Calculated properties

| crystal | space group | functional | bulk modulus K [GPa] |
|---|---|---|---|
| La2PdZn2 | C2/m, monoclinic | r2SCAN | 61 |
| MoAl4 | Cm, monoclinic | r2SCAN | 120 |
| Tb5NiPb3 | P63/mcm | r2SCAN | 63 |
| BaAg6F12 | R-3m, rhombohedral | r2SCAN | 66 |
| SrCo3O(PO4)3 | P21/m, monoclinic | r2SCAN+U | 95 |
| Tl2PtCl6 | Fm-3m | r2SCAN+rVV10 | 25 |
| La5Y3Te8 | R-3m, rhombohedral | r2SCAN+rVV10 | 63 |
| Sr2PtGa3 | P-6m2 | r2SCAN | 56 |
| BiAlS | C2/m, monoclinic | r2SCAN+rVV10 | 22 |
| AgAu4Zn5 | P4/mmm, tetragonal | r2SCAN | 130 |
| BaLa2Mn6Si6 | I4/mmm, tetragonal | r2SCAN | 64 |
| Na2Re3S6 | C2/c, monoclinic | r2SCAN | 40 |